At the DFT (r2SCAN) level, the (111) facet of Y7Ga16Sb (Amm2, no. 38) shows a surface formation energy of 0.94 J/m².
According to DFT (r2SCAN), the (10-11) surface of PaAlC2 (P3m1) (remark: may be polar) has a surface formation energy of 1.30 J/m².
At the r2SCAN+rVV10 level, MgBeTe2 (I-42d, no. 122) shows a density of 4.37 g cm⁻³, an energy above the lowest-energy combination of other phases of 38 meV atom⁻¹ and a cohesive energy of 3.38 eV/atom.
At the DFT (r2SCAN) level, Zr2W3Re (P4_332, no. 212) shows a density of 13.98 g cm⁻³, an energy above the lowest-energy combination of other phases of -21 meV atom⁻¹, a cohesive energy of 7.37 eV/atom and an electronic density of states at the Fermi level N(EF) of 0.40 per eV per atom.
At the hybrid DFT (HSE06) level, BaAlTaO5 (Cmce, no. 64) shows a calculated VBM–CBM gap of 5.11 eV.
At the r2SCAN+rVV10 level, Li2In5As3Te4 (Cmc2_1, no. 36) shows a volume per atom of 30.5 Å^3/atom.
At the r2SCAN+rVV10 level, ZrMoCo2Si2 (Pmn2_1, no. 31) shows a shear modulus of 130 GPa and a Young's modulus of 326 GPa.
At the a search for surface states (r2SCAN) level, calcite-type InBO3 (R-3c) (face: (1 0 4), atoms: as cut) shows a calculated total extent of surface states into the band gap of 1.01 eV, a calculated energy by which filled surface states extend into the bandgap of 0.46 eV and a calculated band gap narrowing due to unoccupied surface states of 0.55 eV.